PBEsol on r2SCAN geometries run on orthorhombic Hf0.5Zr0.5O2 between TiN(111) electrodes with 5.6 more O per nm², interstitial O (1.5 Å into the orthorhombic Hf0.5Zr0.5O2 from the electrode's outer plane that the polarization points away from; nearest its centre are O at 0.0 Å, Ti at 2.0 Å and Zr at 2.2 Å) in a stack (remark: atoms' shifts narrowly missed their lab check; one small model of the interface; the oxide has a head-to-head domain wall; includes a wider rearrangement of the stack; atoms move off their sites) finished: change in initial-state Ti 2p binding energy caused by the defect at one atom 2.0 Å from its centre = -0.01 eV, change in initial-state Zr 3d binding energy caused by the defect at one atom 2.2 Å from its centre = -0.18 eV, change in initial-state Ti 2p binding energy caused by the defect at one atom 2.2 Å from its centre = 0.07 eV, change in initial-state Zr 3d binding energy caused by the defect at one atom 2.3 Å from its centre = -0.41 eV, change in O 1s binding energy on introducing the defect (initial-state model, single atom, lower in value of 2 kinds of site 2.5 Å from the defect centre) = -1.06 eV, initial-state contribution to the defect-induced O 1s binding-energy shift ΔE_B of an individual atom 2.5 Å from the defect center (algebraically higher of 2 distinct shifts at that distance) = -0.21 eV